First-principles data

Formula	Symmetry	System	Method	Remark	Result
Mg at an Ta site in a-TaC	-	site-averaged	PBEsol on r2SCAN geometries	not checked against measurements; a learned potential made the glass; some hops differ from the host atom's; some hops don't start from their lowest state; sites were chosen for an easy hop of the host's atom	E_bind to an adjacent Ta vacancy (> 0 for attraction) 0.20 eV
MoF3 + NH2⁺ product channel in the gas-phase dissociation of MoF3(NH2)⁺	-	-	ωB97M-V//ωB97X-D3(BJ)	not checked against measurements	energy change on dissociation at 0 K 5.75 eV
gas-phase dissociative electron attachment e⁻ + AlCl2(NHtBu) → AlCl2⁻ + NHtBu	-	-	ωB97M-V//ωB97X-D3(BJ)	not checked against measurements	thermochemical onset at 0 K 1.93 eV
Zn/Nb co-substituted wurtzite GaN with cation-site fractions of 4.17% Zn and 2.08% Nb	-	fully relaxed, single Ga45Zn2NbN48 SQS	DFT (r2SCAN)	the same calculation in r2SCAN+rVV10 missed its lab check	ε_∞,⊥ 5.53; high-frequency relative permittivity ε_∞ along c 5.73
HCOOH* → CHOH* + O* on ethylbenzene-precovered Ru(0001) (1.3 molecules/nm²)	-	1.59 nm² cell, PhEt: ethylbenzene	optB88-vdW//rev-vdW-DF2	not checked against measurements; an adsorbed state may be short-lived	Δ_rE for separately adsorbed species -0.49 eV
isolated Ne⁰–Ga⁰ atom pair	-	lowest electronic state identified	scalar-relativistic r2SCAN	-	ΔE from the lowest to the next-lowest electronic configuration found at R = 0.5 Å 0.73 eV; ΔE from the lowest to the next-lowest electronic configuration found at R = 0.6 Å 0.66 eV; ΔE from the lowest to the next-lowest electronic configuration found at R = 0.7 Å 0.48 eV; ΔE from the lowest to the next-lowest electronic configuration found at R = 0.8 Å 0.04 eV; ΔE from the lowest to the next-lowest electronic configuration found at R = 2.2 Å 0.89 eV; ΔE from the lowest to the next-lowest electronic configuration found at R = 2.4 Å 0.61 eV
electron-attachment-induced fragmentation of vapor-phase AsO2 into AsO⁻ and neutral O	-	-	r2SCAN-D4//ωB97X-D3(BJ)	not checked against measurements	thermochemical onset at 0 K 2.45 eV
gaseous MgEt2⁻	-	doublet, anion of: diethylmagnesium	ωB97X-D3(BJ)	-	Hirshfeld charge on Mg 0.01 e; least positive Hirshfeld charge on one ethyl ligand -0.51 e; most positive Hirshfeld charge on one ethyl ligand -0.49 e; spin population (Hirshfeld) of the magnesium atom 0.79; lowest Hirshfeld spin population on one ethyl ligand 0.09; highest Hirshfeld spin population on one ethyl ligand 0.12
alpha-quartz SiO2	P3221	B–Cu defect pair (B_Si–Cu_i), charge 0, C1 symmetry, local vibrational mode: the highest of 4, mostly of atoms other than the defect's B, in a phonon gap	DFT (r2SCAN)	its lab check passed, but had no case like this	harmonic frequency ω 1023 cm⁻¹
pristine W(110)	-	surface W atom (bonded to 10 W, and to O of the adsorbate; 0.1 Å above the adsorbate-free surface's top heavy atom; one of 3 alike) beside intact adsorbed acetic acid, adsorbed at an areal density of 0.88/nm²	r2SCAN on r2SCAN+rVV10 geometries	at best metastable, as a reacted form is lower	ground-state Bader charge of W 0.25 e; Q_Bader of W (final state, incl. core-hole charge) -0.31 e; full span of initial-state W 4f7/2 XPS shifts within the set of like atoms (highest − lowest) 0.05 eV
Si2_ad → 2 Si_ad on Rh(211)	-	-	harmonic transition-state theory on optB88-vdW//rev-vdW-DF2	the same calculation in rev-vdW-DF2 missed its lab check on barriers; an adsorbate's atoms are at most weakly bonded to each other; the barrier may be too low, as DFT didn't follow the whole path	log10 of the forward rate coefficient in s⁻¹ at 200 °C 7.9; log10 of the forward rate coefficient in s⁻¹ at 300 °C 8.8; log10 of the forward rate coefficient in s⁻¹ at 400 °C 9.4
SiO2/4H-SiC stack with (0001) and (000-1) interfaces	-	O atom (bonded to 2 Si at 1.62 Å with an angle of 166°; 2.3 Å from the defect's centre; 1.8 Å into the amorphous SiO2 from the interface at the C face (000-1) of 4H-SiC) at interstitial H (charge 0; spin moment 1 μB; 0.3 Å into the amorphous SiO2 from the interface at the C face (000-1) of 4H-SiC) in a stack	PBEsol ΔSCF on HSE06 geometries	atoms' shifts narrowly missed their lab check; one small model of the interface; the mean of any spin-split line	defect-induced shift in the O 1s binding energy of the same atom 0.04 eV
the gas-phase reaction Ge(OiPr)4 → GeH(OiPr)3 + Me2CO	-	-	PBE0-D3(BJ)	not checked against measurements	298 K reaction enthalpy 99.3 kJ/mol; entropy of reaction at 298 K and 1 bar 198 J/(mol K)
gaseous ZrI3	-	name: zirconium triiodide	r2SCAN-D4//ωB97X-D3(BJ)	not checked against measurements; a ground state's spin is unsure	adiabatic electron affinity 1.79 eV
tetragonal WSi2	I4/mmm	Ag diffusing interstitially	DFT (r2SCAN)	-	transition-state silver magnetic moment 0.0 μ_B; transition-state relaxation volume 30.6 Å³; d_min(Ag-Si) at the TS 2.18 Å; d_min(Ag-W) at the TS 2.50 Å
electron-attachment-induced fragmentation of vapor-phase TaH2Cl3 into TaHCl3⁻ and neutral H	-	-	CCSD(T)//ωB97X-D3(BJ)	not checked against measurements	thermochemical onset at 0 K 0.93 eV
an O vacancy near the interface of amorphous HfO2 on amorphous Al2O3	-	0.9 Å into the amorphous Al2O3 from interface 1, total charge +2, reaction: H in the O vacancy + H on a nearby anion → the vacancy + H2	HSE06 + transition-state theory with a kT/h prefactor	one path at one site in one model; not checked against measurements	decadic logarithm of the ZPVE-corrected rate constant of the reverse reaction in s⁻¹ at 125 °C -14.2; decadic logarithm of the ZPVE-corrected rate constant of the reverse reaction in s⁻¹ at 400 °C -2.9
β-Ga2O3	C2/m	P on O's site, charge +2, spin 1/2, on the O site with 3 Ga at a mean 1.91 Å, about C1 symmetry, nucleus: Ga with 5 O at 1.92 to 2.09 Å and 1 P at 2.38 Å, 2.38 Å from the atom with the most spin	PBEsol on HSE06 geometries	this charge is never the stable one; the isotropic part lacks core polarization	Fermi contact term for ⁶⁹Ga 155 MHz; ⁶⁹Ga anisotropic hyperfine parameter b (A∥ = a + 2b) 12.6 MHz
an adatom of Pd on free-standing monolayer 1T-HfS2	-	-	dielectric-dependent range-separated hybrid r2SCAN	such values missed their lab check	E(+/0) - E_VBM 0.58 eV; E_CBM - E(+/0) 2.48 eV; (+1/0) charge transition level relative to the vacuum level -6.92 eV
NH2/NH-terminated amorphous Si3N4 (4.3 NH2/nm², 4.3 NH/nm²)	-	reaction N-H* + HfCp(OMe)3 → N-Hf(C5H5)(OMe)2* + MeOH (HfCp(OMe)3 = (cyclopentadienyl)trimethoxohafnium) at a full inhibitor layer of acetic acid (bound by AcOH + NH2* → C2H3O2* + NH3; 4.3 per nm²), surface cell area 1.16 nm², p = 10 Pa	transition-state theory on r2SCAN+rVV10	not checked against measurements; its edge-sharing tetrahedra may be unusually reactive; one patch of a glass that a learned potential made; the slab has a lower form; with estimated vibrations	Arrhenius activation energy referenced to the adsorbed state at 250 °C 1.39 eV; log10(ν / s⁻¹) of the reaction out of the adsorbed state at 250 °C 13.1; log k (base 10, k in s⁻¹) for the surface reaction from the adsorbed state at 250 °C -0.3; log10 of the reverse rate constant in s⁻¹ at 250 °C 9.9; log10 of the reactive uptake coefficient at 250 °C -16.8
Ge(100)-2×1 with the dangling bond of every dimer atom saturated by one H	-	etch step (*Ge)2(*GeH)GeH + HBr(g) → (*Ge)2(*GeH)GeBr + H2(g) (HBr replacing H), computational cell spanning 1.28 nm² in the surface plane	r2SCAN+rVV10	-	zero-point contribution to the activation barrier measured from the adsorbed reactant -0.02 eV; ZPE correction to the transition-state energy relative to the separated reactants 0.00 eV; change in zero-point energy upon adsorption, before reaction 0.02 eV; ZPVE term in ΔE_r (sep. reactants → sep. products) -0.07 eV
elementary step cyclo[C(CH2CH3)CH2CH2CH2CH]* → cyclo[C(CH2CH3)CH2CH2CHCH]* + H* on the Al/Co-terminated CoAl(110) surface	-	-	harmonic transition-state theory on rev-vdW-DF2	this method missed its lab check on barriers	log10 of the forward rate coefficient in s⁻¹ at 200 °C 11.7; log10 of the forward rate coefficient in s⁻¹ at 300 °C 11.9; log10 of the forward rate coefficient in s⁻¹ at 400 °C 12.0; log10 of the reverse rate coefficient in s⁻¹ per surface site at 300 °C, for unit coverages of the reacting species 6.6; log10 of the reactive sticking coefficient at 300 °C 0.0
gas-phase dissociative electron attachment e⁻ + Si(OMe)3(O2CH) → Si(OMe)2(O2CH) + OCH3⁻	-	-	ωB97M-V//ωB97X-D3(BJ)	not checked against measurements	thermochemical onset at 0 K 3.52 eV
bare Cu(111) surface	-	tricarbonyl(trimethylenemethane)ruthenium adsorbed on a full inhibitor layer of CF3COOH (bound by CF3COOH → C2O2F3* + ½ H2; 6.1 per nm²), less one molecule per cell,, cell footprint 1.48 nm²	rev-vdW-DF2//r2SCAN+rVV10	not checked against measurements	molecular E_ads, negative for exothermic adsorption -0.53 eV
bare Mo(110) surface	-	MoCl5 adsorbed on a full inhibitor layer of pentanenitrile (bound by BuCN → C5H8N* + ½ H2; 2.6 per nm²), cell footprint 1.54 nm²	transition-state theory on rev-vdW-DF2//r2SCAN+rVV10	not checked against measurements; with estimated vibrations	Arrhenius E_des for intact molecular desorption at 400 °C 1.58 eV; log10 of the rate coefficient for molecular desorption in s⁻¹ at 250 °C 2.8; log10 of the rate coefficient for molecular desorption in s⁻¹ at 400 °C 6.2; log10 of the rate coefficient for molecular desorption in s⁻¹ at 550 °C 8.4
Mo on Ta's site in amorphous Ta75Si25	-	mean over sites	RPBE on r2SCAN geometries	not checked against measurements; a learned potential made the glass; sites were chosen for an easy hop of the host's atom	E_bind to an adjacent Ta vacancy (> 0 for attraction) -0.06 eV; energy barrier for hopping into an adjacent Ta vacancy 0.77 eV; Q − Q_self for the vacancy hop, with Ta as the self-diffusing atom (barrier difference less binding) 0.38 eV
am-InGaZnO4	-	O atom (bonded to 1 In, 1 Ga and 2 Zn; 2.53 Å from the defect) at interstitial H (charge -1; as H on metal; nearest metals In at 1.8 Å, In at 2.0 Å, Ga at 2.7 Å, Zn at 2.7 Å and Zn at 3.0 Å)	HSE06 on r2SCAN geometries	such values missed their lab check; a learned potential made the glass; usually not the lowest form at this charge; includes a lasting rearrangement of the glass	C_Q(¹⁷O) -2.46 MHz
3C-SiC:Al (F-43m, [Al] = 1.5×10²¹ cm⁻³, 3.12% of Si sites)	-	periodic charge-neutral doping, pristine r2SCAN lattice constants, SOC not included	DFT (r2SCAN)	not checked against measurements	E_F depth below E_V (undoped host in the RBA, same hole density p) 0.159 eV; D(E_F) for rigid bands of the pure host at matched hole density 1.3e+22 per eV per cm³
a-SiN:H ([H] = 20 at.%, cell composition Si44N62H26)	-	reaction Si-H + H2O → Si-OH + H2 of one molecule with one Si-H bond, attack at Si bearing 1 H and 3 N, leaving H attached to 1 Si, one 1.47 Å bond chosen as representative	r2SCAN+rVV10	barely checked against measurements; the glass is a bond-switching model; probably about 0.2 eV too low, to judge by coupled cluster on molecules	transition-state energy relative to the gas-phase molecule and pristine glass 1.45 eV; activation energy E_a from the lowest-energy pre-reaction state at the bond 2.27 eV
gaseous AlMe(OH2)	-	name: aqua(methyl)aluminium	ωB97M-V without VV10//ωB97X-D3(BJ)	not checked against measurements	mean static electronic polarizability ⟨α⟩ 11.7 Å³
In-Ga-Zn oxide (amorphous, 4:2:3 metal atomic ratio)	-	O atom (bonded to 1 In and 2 Ga; 2.94 Å from the defect) at an O vacancy (charge 0; the missing O was bonded to 1 In, 1 Ga and 1 Zn; nearest metals In at 1.4 Å, Zn at 1.9 Å, Zn at 2.7 Å, Ga at 3.1 Å and In at 3.4 Å)	LAK on r2SCAN geometries	such values missed their lab check; a learned potential made the glass	C_Q(¹⁷O) 4.33 MHz
Dy-doped monoclinic HfO2 (P21/c) with Dy on 6.25% of cation sites and charge-compensating vacancies on 1.56% of O sites	-	fully relaxed, single Hf30Dy2O63 SQS	DFT (r2SCAN)	-	mean static relative permittivity at constant strain 17.4; smallest principal static relative permittivity, strain-clamped 14.8; intermediate principal value of the clamped static dielectric tensor 17.9; highest principal static relative permittivity at constant strain 19.6